Q: What does ωB97M-V//ωB97X-D3(BJ) give for the gas-phase dissociation CF3CH2CHF2⁻ (rearranged) → CF3CH2⁻ + CHF2 (parent molecule: 1,1,1,3,3-pentafluoropropane) (remark: not checked against measurements; the ion is at best metastable)?
A: The energy change on dissociation at 0 K is 2.16 eV.

Q: What does r2SCAN+rVV10 on rescaled r2SCAN geometries give for O trapped at a vacancy of Cu in CuAl2 (I4/mcm) (O next to 4 Al, including the vacancy's formation, O taken from H2O with release of H2, removed Cu referred to the pure element) (remark: not checked against measurements)?
A: The energy of solution ΔE_sol (ZPE not included) is -0.58 eV and the dissolution energy with r2SCAN zero-point correction is -0.81 eV.

Task: estimate the r2SCAN on r2SCAN+rVV10 geometries result for the reaction Si-C + NH3 → Si-NH2 + H-C of one molecule with one Si-C bond in amorphous SiOCN with 11% H (modelled as Si40O40N18C10H14) (at one 1.84 Å bond picked as typical, with the attacked Si bonded to 1 O and 3 C, and the leaving C to 2 H and 2 Si at angles of 105°, 109° and 114° to the bond) (remark: the same calculation in r2SCAN+rVV10 missed its lab check on reaction energies; the glass is a bond-switching model).
Answer: energy change on reaction, starting from the free gas and the gas-free glass (negative when favoured) 0.74 eV

Task: estimate the harmonic transition-state theory on r2SCAN+rVV10//rev-vdW-DF2 result for the splitting of surface-bound SiHCl3 into adsorbed SiCl3 and one hydrogen adatom on the silicon-terminated (112) face of tetragonal MoSi2 precovered with 12.1 oxygen atoms per square nanometer (A = 1.24 nm²) (remark: the same calculation in rev-vdW-DF2 missed its lab check on clean surfaces' barriers; the surface itself rearranges; the layer rearranges into a lower form than its reference; the layer has a lower arrangement that the search missed; may include a further rebuilding of the surface; only an estimate, as no saddle converged).
Answer: log10 of the backward rate constant in site⁻¹ s⁻¹ at 300 °C and unit coverages -0.1

Q: What does transition-state theory on optB88-vdW//r2SCAN+rVV10 give for H2O adsorbed on a full inhibitor layer of hexafluoroacetylacetone (enol) (bound by Hhfac + NH2* → C5HO2F6* + NH3; 1.7 per nm²) on amorphous Si3N4, surface groups: 4.3 NH2/nm² + 4.3 NH/nm² (supercell area of 1.16 nm²) (remark: r2SCAN+rVV10 missed its lab check on layers' densities and losses; one patch of a glass that a learned potential made; the slab has a lower form)?
A: The k_B T² d ln k_des/dT for molecular desorption at 250 °C is 0.23 eV, the log10 of the molecular desorption rate constant in s⁻¹ at 150 °C is 12.4 and the log10 of the molecular desorption rate constant in s⁻¹ at 250 °C is 12.9.

Task: estimate the RPBE//r2SCAN+rVV10 result for the reaction Si3H8(g) → SiH(SiH3)2* + H* (dissociative adsorption) at the two atoms of one dimer (bare Si and bare Si) on Si(001)-(2×1):H surface, apart from the reacting sites (surface supercell of 2.36 nm²) (remark: r2SCAN+rVV10 missed its lab check on barriers).
Answer: activation energy with respect to the adsorbed reactant 0.17 eV, E_TS − E(separated reactants) 0.36 eV, reverse barrier height E_b,rev 2.05 eV and overall energy barrier (largest rise from any state to a later one) 0.36 eV

Task: estimate the DFT-r2SCAN result for substitutional Sn at the Al site of the Σ5 (310)[001] symmetric tilt grain boundary in CsCl-type RuAl (solute on the Al site 2.0 Å away from the interface plane, boundary area of 0.84 nm² per solute atom) (remark: not checked against measurements).
Answer: segregation energy from substitutional solution in the RuAl bulk (negative when the solute is bound) -0.05 eV

Q: What does RPBE//rev-vdW-DF2 give for the reaction Ru(Me-amd)(CO)2* → Ru(Me-amd)(CO)* + CO* on Ru(0001) (Me-amd: N,N'-dimethylacetamidinate)?
A: The activation barrier relative to the adsorbed reactant is 0.31 eV.